Relaxed structures from a DFT study of the P vacancy at the In core of the perfect 60° dislocation in InP (F-43m)

They can include metastable forms and reference structures, such as a clean host or a free molecule. Learned potentials proposed many of the starting structures, and made any amorphous part.

The defect in the dipole's cell (In288P287, net moment 1 μB), relaxed in r2SCAN:
575
Lattice="19.6787 -20.5315 -0.9592 23.5939 20.5315 0.4259 0 0 16.707" pbc="T T T"
P 23.989 -3.807 -0.061
In 19.065 -2.97 -0.065
In 26.407 -2.938 -0.065
P 16.724 -3.878 0.041
P 21.736 -7.234 0.123
P 29.108 -7.167 0.142
In 24.144 -6.374 0.09
P 21.498 -17.523 0.211
In 23.958 -16.647 0.204
P 24.13 -14.078 0.224
In 26.577 -13.245 0.228
P 26.645 -10.654 0.192
In 21.782 -9.798 0.199
In 29.08 -9.787 0.216
In 16.913 -6.417 0.208
In 31.544 -6.237 0.22
P 31.649 -3.598 0.163
P 11.423 -0.634 0.234
In 16.764 -16.678 0.265
P 16.931 -14.124 0.335
In 19.328 -13.233 0.26
P 19.381 -10.674 0.259
In 14.619 -9.85 0.398
P 14.557 -7.32 0.409
In 34.237 -2.892 0.441
P 12.241 -10.718 0.535
In 12.069 -3.086 0.453
In 9.831 -6.618 0.641
P 42.119 -0.452 0.583
In 37.414 0.432 0.604
P 34.946 -0.399 0.664
P 7.416 -7.335 0.765
P 9.808 -4.129 0.801
P 37.956 2.952 0.764
In 5.359 -2.927 0.934
In 33.397 4.06 0.948
In 35.84 7.296 0.893
P 33.424 6.567 1.003
P 6.029 -0.439 1.143
In 1.3 0.475 1.107
P 31.035 3.198 1.08
In 31.02 10.679 1.102
In 8.561 0.388 1.165
P 9.203 2.903 1.194
In 28.671 7.333 1.154
P 28.624 9.863 1.2
In 11.788 3.608 1.277
P 11.767 6.257 1.256
P 26.305 6.451 1.303
In 14.182 7.21 1.321
P 14.208 9.826 1.262
P 21.483 9.824 1.344
In 16.643 10.676 1.328
In 23.878 10.713 1.31
P 16.73 13.259 1.332
P 23.951 13.267 1.349
In 26.348 14.163 1.3
P 16.852 2.957 1.442
In 26.434 3.91 1.354
P 19.109 6.395 1.381
In 21.51 7.264 1.37
In 19.175 14.101 1.371
P 19.404 16.662 1.439
P 26.545 16.711 1.397
In 21.858 17.559 1.44
P 14.93 -0.555 1.466
P 24.103 2.972 1.459
In 19.255 3.83 1.469
In 17.269 0.407 1.631
P 22.217 -0.444 1.704
P 29.318 -0.447 1.73
In 24.594 0.446 1.669
P 20.307 -3.835 2.041
In 22.692 -2.973 1.998
In 31.414 0.856 1.974
P 27.706 -3.796 2.071
In 15.51 -3.003 2.111
P 25.384 -7.233 2.193
In 20.502 -6.388 2.205
In 27.807 -6.371 2.214
In 30.155 -2.893 2.153
P 17.906 -17.561 2.344
In 20.33 -16.652 2.302
P 20.509 -14.093 2.343
In 22.928 -13.224 2.312
P 22.989 -10.657 2.289
P 30.275 -10.717 2.318
In 25.412 -9.808 2.274
P 18.123 -7.267 2.295
P 32.747 -7.174 2.329
In 15.794 -13.232 2.437
In 18.191 -9.815 2.353
P 15.809 -10.693 2.474
In 13.368 -6.478 2.511
In 35.216 -6.392 2.465
P 13.23 -3.958 2.521
P 35.417 -3.817 2.527
In 11.051 -9.907 2.64
In 37.921 -2.987 2.578
P 11.021 -7.4 2.713
P 38.536 -0.474 2.688
In 40.989 0.441 2.675
In 34.021 0.669 2.816
In 6.292 -6.439 2.872
In 8.78 -3.173 2.919
In 36.919 3.919 2.872
P 6.378 -3.903 3.001
P 34.529 3.157 3.006
P 37.002 6.447 2.965
In 32.252 7.379 3.108
P 2.433 -0.416 3.192
In 4.904 0.472 3.226
In 29.896 4.067 3.179
P 32.219 9.892 3.18
P 9.522 -0.728 3.285
P 5.464 3.003 3.25
In 7.977 3.802 3.277
P 8.096 6.389 3.281
P 29.857 6.573 3.255
In 10.562 7.191 3.331
In 13.008 10.738 3.341
In 27.451 10.728 3.3
In 13.562 0.258 3.428
P 13.131 2.841 3.387
P 27.63 3.018 3.441
P 15.445 6.371 3.426
In 25.106 7.305 3.392
P 17.86 9.814 3.421
P 25.066 9.851 3.389
In 20.278 10.677 3.433
P 27.487 13.267 3.371
In 22.779 14.132 3.443
In 15.546 3.783 3.497
In 22.888 3.851 3.534
P 22.732 6.406 3.456
In 17.866 7.238 3.46
P 20.366 13.241 3.456
P 23.009 16.686 3.521
In 25.431 17.599 3.497
P 20.513 2.971 3.572
P 18.564 -0.451 3.756
P 25.768 -0.466 3.824
In 20.94 0.431 3.755
In 28.083 0.507 3.756
P 23.948 -3.84 4.118
In 19.066 -2.969 4.108
In 26.361 -2.985 4.114
P 16.725 -3.875 4.217
P 21.719 -7.249 4.302
P 29.097 -7.186 4.32
In 24.125 -6.401 4.269
P 31.593 -3.574 4.299
P 21.495 -17.522 4.386
In 16.787 -16.675 4.447
In 23.956 -16.651 4.38
P 24.126 -14.083 4.4
In 26.574 -13.253 4.406
In 19.335 -13.235 4.44
P 19.378 -10.678 4.438
P 26.64 -10.665 4.37
In 21.777 -9.81 4.377
In 29.077 -9.801 4.396
In 16.916 -6.414 4.384
In 31.527 -6.228 4.384
P 11.423 -0.631 4.41
P 16.94 -14.121 4.515
In 14.625 -9.844 4.575
P 14.56 -7.314 4.586
In 12.071 -3.082 4.631
In 34.218 -2.891 4.596
P 12.246 -10.708 4.713
In 9.833 -6.612 4.82
P 42.122 -0.45 4.758
In 37.456 0.44 4.793
P 7.417 -7.324 4.945
P 34.986 -0.409 4.869
P 37.981 2.962 4.947
P 9.81 -4.123 4.98
In 5.36 -2.929 5.109
In 33.437 4.069 5.118
In 35.852 7.307 5.068
P 33.435 6.576 5.181
P 6.026 -0.439 5.321
In 8.559 0.387 5.342
In 1.302 0.476 5.282
P 31.073 3.203 5.257
In 31.02 10.692 5.285
P 9.201 2.902 5.371
P 11.765 6.256 5.432
In 28.651 7.374 5.352
P 14.209 9.822 5.444
P 28.618 9.894 5.387
In 11.786 3.607 5.453
In 26.433 3.897 5.512
P 26.302 6.442 5.474
In 14.182 7.207 5.5
In 21.509 7.262 5.538
P 21.485 9.824 5.518
In 16.645 10.671 5.507
In 23.878 10.721 5.477
P 16.735 13.252 5.514
P 23.951 13.273 5.522
In 19.177 14.1 5.549
In 26.352 14.157 5.475
P 14.932 -0.555 5.641
P 16.851 2.955 5.616
P 24.097 2.97 5.636
In 19.254 3.829 5.639
P 19.109 6.394 5.555
P 19.411 16.661 5.62
P 26.547 16.707 5.572
In 21.863 17.56 5.62
In 17.273 0.406 5.801
P 22.165 -0.459 5.894
P 29.329 -0.416 5.888
In 24.523 0.438 5.869
P 20.292 -3.845 6.22
P 27.688 -3.797 6.249
In 22.673 -2.985 6.178
In 31.423 0.88 6.198
In 15.513 -3.003 6.289
In 30.129 -2.893 6.312
P 25.379 -7.238 6.371
In 20.494 -6.397 6.384
In 27.802 -6.377 6.389
P 17.916 -17.56 6.529
In 20.337 -16.652 6.484
P 20.512 -14.094 6.525
In 22.93 -13.226 6.491
P 22.988 -10.66 6.468
P 30.275 -10.722 6.498
In 18.189 -9.819 6.532
In 25.411 -9.814 6.452
P 18.116 -7.271 6.474
P 32.735 -7.161 6.497
In 15.797 -13.231 6.615
In 35.21 -6.391 6.636
P 15.807 -10.693 6.652
In 13.37 -6.477 6.689
P 13.232 -3.956 6.698
P 35.4 -3.815 6.689
In 11.053 -9.905 6.818
In 37.915 -2.989 6.751
P 11.022 -7.397 6.891
P 38.557 -0.48 6.873
In 41.005 0.441 6.857
In 34.044 0.683 7.003
In 6.293 -6.436 7.054
In 8.78 -3.172 7.098
In 36.935 3.924 7.052
P 37.005 6.45 7.142
P 6.378 -3.901 7.18
P 34.541 3.167 7.187
In 32.259 7.382 7.287
P 2.427 -0.414 7.372
In 4.9 0.471 7.404
P 5.461 3.001 7.428
In 29.906 4.075 7.354
P 29.861 6.579 7.428
P 32.221 9.893 7.358
P 9.523 -0.727 7.463
In 7.976 3.8 7.455
P 8.095 6.387 7.46
In 10.562 7.187 7.509
In 25.092 7.326 7.545
In 13.003 10.744 7.515
In 27.45 10.736 7.493
In 13.564 0.257 7.605
P 13.131 2.84 7.564
P 27.629 3.04 7.612
P 15.447 6.368 7.603
P 22.725 6.411 7.63
In 17.868 7.235 7.637
P 17.863 9.811 7.599
P 25.061 9.867 7.559
In 20.28 10.676 7.608
P 20.368 13.24 7.634
P 27.487 13.273 7.555
In 22.782 14.131 7.621
P 20.503 2.972 7.749
In 15.547 3.78 7.674
In 22.874 3.856 7.701
P 23.012 16.686 7.7
In 25.434 17.6 7.673
P 18.544 -0.459 7.939
In 20.91 0.431 7.941
In 28.068 0.527 7.896
P 25.76 -0.46 8.005
P 23.943 -3.84 8.296
In 19.065 -2.974 8.292
In 26.351 -2.983 8.295
In 24.123 -6.404 8.448
P 16.724 -3.879 8.398
P 26.64 -10.664 8.549
P 21.717 -7.25 8.481
P 29.096 -7.185 8.495
P 31.58 -3.554 8.465
P 21.494 -17.524 8.57
In 16.786 -16.676 8.63
In 23.956 -16.652 8.56
P 24.126 -14.083 8.58
In 26.575 -13.253 8.585
In 19.332 -13.236 8.62
P 19.376 -10.68 8.618
In 21.775 -9.812 8.556
In 29.077 -9.801 8.574
In 16.915 -6.418 8.564
In 31.523 -6.22 8.559
P 11.425 -0.632 8.587
P 16.936 -14.122 8.696
In 14.623 -9.847 8.753
P 14.558 -7.318 8.765
In 12.07 -3.084 8.809
In 34.217 -2.898 8.77
P 12.244 -10.713 8.891
In 9.834 -6.615 8.999
P 35.008 -0.426 9.035
P 42.111 -0.449 8.951
In 37.471 0.437 8.973
P 7.417 -7.33 9.125
P 37.98 2.96 9.131
P 9.81 -4.126 9.158
In 35.848 7.302 9.246
In 5.359 -2.926 9.287
In 33.431 4.064 9.298
P 31.061 3.21 9.438
P 33.432 6.571 9.361
P 6.028 -0.438 9.497
In 8.56 0.388 9.519
In 1.295 0.475 9.467
P 9.202 2.903 9.549
In 28.667 7.352 9.543
In 31.022 10.685 9.467
In 11.787 3.607 9.631
In 26.391 3.98 9.633
P 11.766 6.257 9.611
P 26.286 6.502 9.635
P 14.209 9.825 9.615
P 28.624 9.879 9.57
P 19.109 6.393 9.734
In 14.182 7.208 9.675
In 21.509 7.264 9.716
P 21.484 9.824 9.695
In 16.645 10.674 9.682
In 23.877 10.715 9.659
P 16.732 13.257 9.687
P 23.952 13.269 9.701
In 19.177 14.101 9.725
In 26.349 14.164 9.654
P 14.928 -0.558 9.822
P 16.85 2.954 9.795
P 24.089 2.982 9.806
In 19.252 3.828 9.821
P 19.407 16.663 9.794
P 26.546 16.712 9.751
In 21.861 17.56 9.795
In 17.267 0.404 9.988
In 24.489 0.449 10.032
P 22.149 -0.465 10.076
P 29.327 -0.41 10.062
P 20.301 -3.844 10.404
P 27.69 -3.796 10.422
In 22.687 -2.988 10.368
In 31.424 0.895 10.394
In 15.509 -3.007 10.468
In 30.131 -2.918 10.506
P 22.989 -10.658 10.646
In 25.411 -9.81 10.629
P 25.38 -7.233 10.551
In 20.497 -6.397 10.566
In 27.804 -6.379 10.565
P 17.906 -17.564 10.714
In 20.33 -16.654 10.665
P 20.509 -14.095 10.704
In 22.928 -13.225 10.669
P 30.275 -10.714 10.678
In 18.185 -9.822 10.712
P 18.117 -7.274 10.653
P 32.741 -7.16 10.665
In 15.786 -13.238 10.796
P 15.802 -10.699 10.831
In 35.213 -6.386 10.813
In 13.367 -6.484 10.868
P 13.229 -3.963 10.876
P 35.407 -3.809 10.864
In 37.916 -2.985 10.926
In 11.05 -9.916 10.999
In 40.976 0.44 11.049
P 11.02 -7.407 11.07
P 38.515 -0.471 11.084
In 6.291 -6.435 11.229
In 34.043 0.654 11.152
In 36.914 3.914 11.234
In 8.779 -3.172 11.274
P 36.992 6.439 11.322
P 6.377 -3.901 11.357
P 34.524 3.138 11.361
P 2.433 -0.416 11.548
In 32.256 7.365 11.475
P 32.221 9.877 11.54
P 9.522 -0.727 11.639
In 4.904 0.472 11.581
P 5.464 3.003 11.607
In 7.978 3.803 11.633
In 29.965 4.03 11.599
P 8.096 6.391 11.639
P 29.867 6.544 11.625
In 27.809 0.757 11.678
P 13.132 2.84 11.742
In 10.563 7.193 11.688
In 25.093 7.318 11.747
P 25.061 9.861 11.743
In 13.006 10.746 11.688
In 27.447 10.737 11.666
P 27.485 13.274 11.73
In 13.561 0.257 11.784
P 27.581 3.222 11.76
P 15.447 6.37 11.779
P 22.723 6.414 11.809
In 17.868 7.237 11.814
P 17.861 9.813 11.775
In 20.279 10.675 11.786
P 20.367 13.239 11.809
In 22.781 14.128 11.798
P 20.505 2.972 11.928
In 15.547 3.782 11.853
In 22.874 3.862 11.884
P 23.01 16.683 11.876
In 25.431 17.6 11.851
P 18.552 -0.458 12.121
In 20.921 0.433 12.14
P 25.737 -0.464 12.205
P 23.985 -3.814 12.484
In 19.061 -2.976 12.47
In 26.415 -2.976 12.502
In 24.14 -6.381 12.633
P 16.72 -3.887 12.574
P 31.617 -3.572 12.623
P 21.498 -17.523 12.745
In 23.958 -16.647 12.737
P 26.643 -10.654 12.726
In 21.781 -9.802 12.735
P 21.733 -7.238 12.66
P 29.102 -7.167 12.674
In 16.905 -6.428 12.741
In 31.532 -6.227 12.735
In 16.766 -16.681 12.811
P 24.129 -14.078 12.757
In 19.329 -13.236 12.798
In 26.576 -13.245 12.763
P 19.381 -10.677 12.795
In 29.078 -9.788 12.755
P 11.423 -0.633 12.765
P 16.931 -14.127 12.873
In 14.598 -9.875 12.931
P 14.548 -7.34 12.941
In 34.218 -2.878 12.938
In 12.069 -3.085 12.985
P 12.219 -10.766 13.067
P 42.122 -0.455 13.119
In 9.832 -6.615 13.175
In 37.375 0.435 13.18
P 7.415 -7.328 13.3
P 9.808 -4.126 13.334
P 34.878 -0.387 13.273
P 37.954 2.948 13.313
In 35.791 7.237 13.425
In 5.358 -2.927 13.464
In 33.305 3.896 13.474
P 33.378 6.438 13.531
In 1.302 0.476 13.639
P 30.989 2.8 13.6
In 31.019 10.688 13.64
P 6.029 -0.439 13.674
In 8.561 0.388 13.695
P 9.203 2.903 13.725
In 28.663 7.364 13.718
P 28.62 9.886 13.742
In 11.788 3.608 13.808
P 11.768 6.257 13.787
P 26.295 6.478 13.831
P 14.209 9.827 13.791
In 23.878 10.714 13.841
In 26.348 14.162 13.831
In 26.392 3.945 13.919
P 19.109 6.395 13.912
In 14.183 7.21 13.852
In 21.509 7.264 13.9
P 21.483 9.824 13.874
In 16.644 10.675 13.858
P 16.732 13.258 13.864
P 23.951 13.267 13.879
In 19.176 14.1 13.901
P 26.545 16.71 13.927
P 14.928 -0.558 13.998
P 16.852 2.955 13.972
P 24.076 2.985 13.99
In 19.256 3.83 14.001
P 19.405 16.66 13.97
In 21.859 17.555 13.973
In 17.267 0.405 14.164
P 22.189 -0.448 14.259
In 24.543 0.473 14.283
In 22.689 -2.975 14.542
P 20.305 -3.84 14.576
P 27.84 -3.645 14.61
In 15.508 -3.007 14.643
P 25.434 -7.177 14.726
In 20.496 -6.393 14.739
In 27.865 -6.271 14.745
In 30.354 -2.713 14.716
In 20.334 -16.647 14.837
In 22.938 -13.208 14.845
P 23.01 -10.636 14.822
In 25.434 -9.768 14.806
P 18.116 -7.276 14.828
P 32.741 -7.161 14.847
P 17.912 -17.562 14.883
P 20.518 -14.087 14.877
P 30.278 -10.716 14.851
In 18.177 -9.826 14.884
In 30.873 0.357 14.877
In 15.763 -13.256 14.967
P 15.794 -10.712 15.005
In 13.365 -6.486 15.041
In 35.212 -6.38 14.988
P 35.396 -3.805 15.041
P 13.229 -3.964 15.051
In 37.908 -2.991 15.102
In 11.045 -9.921 15.168
P 11.018 -7.411 15.242
P 38.537 -0.481 15.228
In 40.988 0.44 15.208
In 6.29 -6.436 15.406
In 33.719 0.613 15.38
In 36.844 3.87 15.404
P 6.376 -3.901 15.533
In 8.778 -3.172 15.45
P 36.967 6.405 15.496
P 34.441 3.072 15.553
In 29.924 3.974 15.631
In 32.248 7.35 15.624
P 2.433 -0.417 15.724
P 32.217 9.866 15.704
P 9.522 -0.728 15.815
In 4.904 0.472 15.758
P 5.465 3.003 15.782
In 7.979 3.803 15.809
P 8.098 6.39 15.813
P 29.872 6.499 15.76
In 27.447 10.737 15.843
P 13.132 2.84 15.918
In 10.563 7.192 15.862
In 25.101 7.312 15.932
P 25.063 9.857 15.923
In 13.008 10.747 15.865
P 27.484 13.273 15.907
In 13.561 0.257 15.96
P 27.605 3.063 15.968
In 15.547 3.783 16.029
P 15.447 6.37 15.956
P 22.727 6.414 15.991
In 17.867 7.238 15.992
P 17.86 9.814 15.952
In 20.279 10.676 15.964
P 20.365 13.24 15.987
In 22.78 14.128 15.976
In 25.431 17.599 16.027
P 20.509 2.973 16.108
In 22.88 3.861 16.078
P 23.01 16.682 16.053
In 28.269 0.565 16.185
P 18.555 -0.453 16.294
P 25.912 -0.404 16.323
In 20.926 0.432 16.308
